Simulation summary

At the vdW-DF3-opt1 level, BaAu2SnS2Se2 in C2 (on the lattice of BaAg2SnS2Se2) (remark: doubtful: the gap is so narrow that the bands may be crossed or inverted) shows a calculated minimum direct band gap of 0.212 eV.